Calculated properties

When Rb₂MgCaF₆ (#225) is calculated with HSE06 hybrid DFT, the calculated VBM–CBM gap is 9.15 eV. When Sc₅MnPd₄ (#123) is calculated with r2SCAN+rVV10, the net magnetic moment μ is 0.31 μB per atom. We ran r2SCAN meta-GGA on Cu₂GeO₃ (#9) and found that its calculated smallest valence-to-conduction band gap at the same k-point is 0.413 eV. We ran r2SCAN meta-GGA on MoCoSi (#216) and found that its average volume per atom is 14.0 A^3/atom. We ran vdW-DF3-opt2 on Sc₂GeCl₂ (#166) and found that its near-Fermi-level density of states (DOS, window half-width ≈ 0.2 eV) is 0.252 states/eV per atom. When Al6As5Sb (Pm) is calculated with DFT (PBEsol), the directionally averaged hole effective mass (harmonic mean) is 0.249 m₀ and the median ħω of optical transitions is 4.070 eV. We ran DFT-LDA on Sr₆As₃P (#8) and found that its conduction-band effective mass is 0.16 m₀. When FePtNi₃ (#44) is calculated with DFT (PBEsol), the D_calc is 12.20 g/cm^3, the mean distance to the closest neighbouring atom is 2.452 angstrom, the lattice parameter a is 2.584 angstrom, the cell parameter along the b axis is 3.512 angstrom, the lattice constant c is 12.80 angstrom and the ⟨dNN⟩ (Pt site, 12-fold coordination) is 2.584 angstrom.